{"formula": "Hf4 In2 N3", "sg": "P-3m1, No. 164", "xc": "r2SCAN meta-GGA", "heat of formation [eV atom⁻¹]": -1.31}
{"formula": "La6O8(O2)", "sg": "C2/m", "xc": "r2SCAN meta-GGA", "heat of formation [eV atom⁻¹]": -3.46}
{"formula": "K2Si2O5", "sg": "Ibam", "xc": "r2SCAN meta-GGA", "heat of formation [eV atom⁻¹]": -2.70, "expt.": "K2Si2O5 (phase not stated): formation enthalpy -2508.7 kJ/mol (298 K)"}
{"formula": "Ge1 Ni4 O6", "sg": "C2/m, No. 12", "xc": "r2SCAN+U", "heat of formation [eV atom⁻¹]": -1.39}
{"formula": "Nb4 O11 Tl2", "sg": "P21/m, No. 11", "xc": "r2SCAN meta-GGA", "heat of formation [eV atom⁻¹]": -2.55}
{"formula": "Cu2 H1 O3 S1 Se1 Y2", "sg": "R-3m, No. 166", "xc": "r2SCAN+D4", "heat of formation [eV atom⁻¹]": -2.08}
{"formula": "Hg1 Mg1 S2", "sg": "P-4m2, No. 115", "xc": "r2SCAN+rVV10", "heat of formation [eV atom⁻¹]": -0.73}
{"formula": "Ba5Sr7Sc2In2Ir4O24", "sg": "P2", "xc": "r2SCAN meta-GGA", "heat of formation [eV atom⁻¹]": -2.53}
{"formula": "Ba2 Cd2 H1 Nd2", "sg": "I-4, No. 82", "xc": "DFT (PBEsol)", "heat of formation [eV atom⁻¹]": -0.28}
{"formula": "Ag1 In1 Mg2 Te4", "sg": "P-42m, No. 111", "xc": "r2SCAN meta-GGA", "heat of formation [eV atom⁻¹]": -0.70}
{"formula": "Hf1 Ni1 Sb1", "sg": "P63/mmc, No. 194", "case": "no spin", "xc": "r2SCAN meta-GGA", "heat of formation [eV atom⁻¹]": -0.58}
{"formula": "Nb10 P1 Si6", "sg": "P-31m, No. 162", "case": "no spin", "xc": "r2SCAN meta-GGA", "heat of formation [eV atom⁻¹]": -0.75}